Zr2HfN3 (I4/mmm, #139), -1.6% uniaxial strain along [001] by PBEsol -> DOS within ~0.2 eV of EF 0.302 states/eV per atom, E(ε) − E(0) 5.693 meV per atom, tension-positive uniaxial stress -9.700 GPa
WMoB8 (C2/m, #12), +2.4% uniaxial strain along [001], other dimensions held by PBEsol -> DOS within ~0.2 eV of EF 0.102 states/eV per atom, E(ε) − E(0) 10.44 meV per atom, tension-positive uniaxial stress 16.26 GPa
L12 Ni3Ge (Pm-3m) by BLYP (remark: doubtful) -> DOS within ~0.2 eV of EF 0.491 states/eV per atom
ZrHfN2 (Pmmn, #59), -1% biaxial strain in the (001) plane by r2SCAN -> DOS within ~0.2 eV of EF 0.244 states/eV per atom, E(ε) − E(0) 4.742 meV per atom, mean in-plane stress σ∥ (positive = tensile) -6.303 GPa
δ-WC, at 4 GPa by PBE -> DOS within ~0.2 eV of EF 0.143 states/eV per atom, free-carrier plasma energy averaged over all directions 3.176 eV, basal-plane Drude plasma energy ħω_p 3.197 eV, Drude plasma frequency for light polarized along c 3.134 eV, mean ρ0 × λ over crystal directions 26.28 10⁻¹⁶ Ω m², basal-plane ρλ 25.00 10⁻¹⁶ Ω m²
In3Au (I4/mmm, #139) by PBEsol -> DOS within ~0.2 eV of EF 0.413 states/eV per atom, Fermi-surface average of vF 12.71 10⁵ m/s, E − E(C2/m) 60.42 meV per atom
VTi7 (P-6m2, #187) by PBEsol -> DOS within ~0.2 eV of EF 1.349 states/eV per atom
Ta (Im-3m), at 8 GPa by PBEsol -> DOS within ~0.2 eV of EF 1.255 states/eV per atom, Fermi-surface average of vF 6.398 10⁵ m/s, melting temperature Tm 3386 K [observed: Ta (Im-3m) at ambient pressure: melting point 3269 K (commercially pure)]
PtCu3 (Imm2, #44) by PBE -> DOS within ~0.2 eV of EF 0.388 states/eV per atom, Fermi-surface average of vF 6.501 10⁵ m/s
In3Pt2Zn (R3m, #160) by PBEsol -> DOS within ~0.2 eV of EF 0.429 states/eV per atom
NiBN2 (P-6m2, #187), on the lattice of FeBN2 by PBE -> DOS within ~0.2 eV of EF 0.433 states/eV per atom, largest single-site spin moment (m_max) 0.000 μB
Mo3W (P2/m, #10), +2.4% uniaxial strain along [001] by PBEsol -> DOS within ~0.2 eV of EF 0.573 states/eV per atom, Fermi-surface average of vF 7.075 10⁵ m/s, tension-positive uniaxial stress 7.907 GPa
NbLi2SbSe6 (R-3, #148) by PBE -> DOS within ~0.2 eV of EF 0.609 states/eV per atom, C11 46.09 GPa, C12 15.85 GPa, C13 21.99 GPa, C33 35.98 GPa, C44 -24.27 GPa
Mn2NiAuSb2 (R3m) by revPBE -> DOS within ~0.2 eV of EF 0.226 states/eV per atom, spin polarization near the Fermi level 58.19 %, largest single-site spin moment (m_max) 3.973 μB
PdRuGe (P4/nmm, #129), -1.5% biaxial strain in the (001) plane by AM05 -> DOS within ~0.2 eV of EF 1.288 states/eV per atom, largest single-site spin moment (m_max) 0.001 μB
VN (P63/mmc), +1% biaxial strain in the (0001) plane by PBE -> DOS within ~0.2 eV of EF 0.419 states/eV per atom, Fermi-surface average of vF 2.767 10⁵ m/s, E(ε) − E(0) 4.099 meV per atom, mean in-plane stress σ∥ (positive = tensile) 6.800 GPa
Co2FeSi (Fm-3m, #225) by LDA (remark: doubtful) -> DOS within ~0.2 eV of EF 1.202 states/eV per atom, spin polarization near the Fermi level -64.88 %
Sb2CO (P-6m2, #187), at 15 GPa by PBE -> DOS within ~0.2 eV of EF 0.332 states/eV per atom, Fermi-surface average of vF 5.892 10⁵ m/s
GaBSb2 (P-6m2, #187) by LDA -> DOS within ~0.2 eV of EF 0.428 states/eV per atom, Fermi-surface average of vF 8.239 10⁵ m/s
PtNiGe2 (Pmn21) by PBEsol -> DOS within ~0.2 eV of EF 0.303 states/eV per atom
CoCu3 (Cmmm, #65), on the lattice of Fe3Co by LDA (remark: doubtful) -> DOS within ~0.2 eV of EF 0.713 states/eV per atom
WVN2 (Pmn2_1, #31), +4.5% biaxial strain in the (001) plane by rev-vdW-DF2 -> DOS within ~0.2 eV of EF 0.674 states/eV per atom
NbHfO4 (R-3m, #166) by r2SCAN -> DOS within ~0.2 eV of EF 1.010 states/eV per atom
Mo3WN4 (P-3m1, #164) by revPBE -> DOS within ~0.2 eV of EF 0.370 states/eV per atom
SnPbGeTe4, ultrathin sheet, -0.8% biaxial strain in its plane by PBEsol -> DOS within ~0.2 eV of EF 0.527 states/eV per atom, E(ε) − E(0) 0.781 meV per atom, mean in-plane 2D stress (positive = tensile) -0.678 N/m
In4Au (Ccce, #68), +4.5% shear strain between [001] and [010] by PBEsol -> DOS within ~0.2 eV of EF 0.381 states/eV per atom, E(ε) − E(0) 0.810 meV per atom, shearing stress 0.229 GPa
Ge9C (R3m, #160) by GFN1-xTB (tight binding) -> DOS within ~0.2 eV of EF 0.117 states/eV per atom
Pb4GeSn3 (P2, #3), -1% uniaxial strain along [001] by r2SCAN -> DOS within ~0.2 eV of EF 0.152 states/eV per atom, E(ε) − E(0) 0.433 meV per atom, tension-positive uniaxial stress -0.316 GPa
Au5Pd3 (I4/mmm, #139) by LDA -> DOS within ~0.2 eV of EF 0.457 states/eV per atom
In2Pd3Ag3Au2 (Pm, #6), Pm order with 67% unlike pairs by PBEsol -> DOS within ~0.2 eV of EF 0.321 states/eV per atom
NiIr (P4/mmm, #123), on the lattice of CoNi by PBEsol (remark: doubtful) -> DOS within ~0.2 eV of EF 1.003 states/eV per atom, Fermi-surface average of vF 4.376 10⁵ m/s
Hf2NP (R-3m, #166), on the lattice of Ti2NP by PBE -> DOS within ~0.2 eV of EF 0.233 states/eV per atom, Fermi-surface average of vF 4.978 10⁵ m/s